We ran PBEsol on N diffusion along the coincidence interface of Mo(110) with bcc Ta(110) (commensurate 9:8 supercell, rotated 19.5°, with Ta strained 1.1%/1.1%) (remark: the same calculation in r2SCAN missed its lab check; an idealized interface; metastable, as the host can rebuild around the defect; the defect probably lies lower away from the interface; an atom of the conductor has entered the other material) and found that its energy of the interstitial N above the most stable state of N there is 0.00 eV.